When ClO₈Pb₂Se₂V [P2₁] (+2.25% shear strain between [010] and [100]) is calculated with DFT-PBEsol (remark: doubtful), the mean electron effective mass is 2.07 m_e.
When AlLa₂O₆Y [P4/mmm] is calculated with DFT-PBEsol, the mean electron effective mass is 0.64 m_e.
When InGaAlP3 [Imm2] is calculated with PBE+D3(BJ), the mean electron effective mass is 0.15 m_e.
We ran DFT (LDA) on a sheet of Cu2WS2Se2 and found that its mean electron effective mass is 1.10 m_e.